Simulation summary

At the PBEsol level, neutral Ge on the Mg site in Ag2 Ge1 Mg1 Te4 (I-42m) (32-atom simulation cell, with respect to the elemental phases) shows an energy of formation of 2.0 eV.
According to PET-OMAD-S (machine-learned potential), Cu2 Ga9 Sc3 (Immm) has a modulus of rigidity (Hill average) of 44.01 GPa, an isotropic Young's modulus in the Voigt–Reuss–Hill (VRH) scheme of 113.0 GPa and an isotropic Poisson ratio (VRH) of 0.284.
At the MS0 level, AlSiP3 (Pnma) (remark: doubtful: it includes the strain energy of another functional's geometry) shows a formation enthalpy of -0.4 eV per atom.
According to HSE06, the (100) facet of Br3 Cl1 Cs2 Hg1 (Immm) (d_slab = 8.2 Å) has an electron affinity χ of 3.5 eV.
According to r2SCAN, Sn substituting for vanadium in Al1 O6 Sc2 V1 (R3) (1 out of 4) has a cell length a of 5.158 Å, a c lattice constant of 13.68 Å, a mean dopant–neighbour distance over the 6 closest atoms of 2.063 Å and a volumetric strain based on volume per atom of 1.883 %.
At the PBEsol level, the (001) facet of N3 Sc2 Zr2 (C2/m) (d_slab = 5.4 Å) shows a DOS within ~0.2 eV of EF of 0.893 states/eV per atom.
According to PBEsol, a neutral Ru vacancy in RuRhAl2 (Fm-3m) (32-atom cell, from the pure elements) (remark: doubtful) has an energy of formation of 1.5 eV.
At the PBEsol level, the (11-20) facet of Ga1 Pd1 Sc1 (P-6m2) (d_slab = 8.7 Å) shows a surface energy of 1.7 J m⁻².
At the r2SCAN+SOC level, the (100) surface of Nb4Pt (Fmmm) (3.4 Å film) shows a work function φ of 3.7 eV.
According to GW (G0W0 from r2SCAN), CaMgGe (Pnma) has a computed Eg^dir of 0.460 eV.
At the HSE06 level, Ge substituting for Cu in 3R β-CuCNS (R3m) (1 out of 16) shows a computed widest band gap in the vicinity of the Fermi level of 1.986 eV, a computed energy of the lowest unoccupied state relative to the highest occupied state of 0.000 eV, a total spin magnetic moment of the cell of 1 Bohr magnetons and a largest local magnetic moment (spin contribution) of 0.131 Bohr magnetons. In experiments on CuCNS (β, R3m), the optical gap is 3.6 eV (p-type, absorption edge at 345 nm, diffuse reflectance).
At the MACE-MPA-0 (machine-learned potential) level, Ni1 Pt1 W1 (I4mm) (remark: without LO-TO splitting) shows a maximum zone-center phonon frequency (no LO-TO splitting) of 214 cm^-1.